First-principles data

## InRhIrO<sub>6</sub> [P-31c, no. 163]
r2SCAN results
field gradient Vzz (O): -8.03 ×10²¹ V/m²
field gradient's asymmetry (O): 0.15
quadrupole coupling size (O): 4.97 MHz
highest NQR line (O): 1.48 MHz

## Ti3V2Al3 [Immm]
r2SCAN results
field gradient Vzz (V): -2.64 ×10²¹ V/m²
field gradient's asymmetry (V): 0.71
quadrupole coupling size (V): 3.32 MHz
highest NQR line (V): 0.673 MHz